Simulation summary

crystal	space group	functional	minimum optical phonon frequency ω_min at the Γ point (imaginary modes negative) [cm-1]
cubic CoSnSi	#216	MACE-MPA-0 (machine-learned potential)	213.0